Compound & Case & Theory & Remark & Result \\
\hline
bilayer of GaSe-type Ga2SeTe (Te-Ga-Ga-Se from the bottom) on ZrSe2 with its upper layer shifted 7/12 of the cell's long diagonal from AbC CbbC stacking & notation read upward, anions as capital letters, coherently strained to a shared lattice, AbC-AccA at 1/3 & r2SCAN+rVV10 & not checked against measurements; rough, as the gap is nearly or fully closed & energy relative to AbC AccA stacking 24.56 meV per unit cell; d_int (distance between the layers' facing atomic planes) 3.465 Å; change in electrostatic potential from the bottom vacuum to the top vacuum -272.4 mV \\
bilayer of GaSe-type GaInS2 (S-Ga-In-S from the bottom) on HfSe2 midway between AbC AccA and AbC BaaB stacking & stacking written from the bottom layer up, anion sites capitalized, lattice mismatch fully accommodated by strain & optB86b-vdW & not checked against measurements; sensitive to the choice of valence shells & energy relative to AbC AccA stacking 19.44 meV per unit cell; d_int (distance between the layers' facing atomic planes) 3.201 Å \\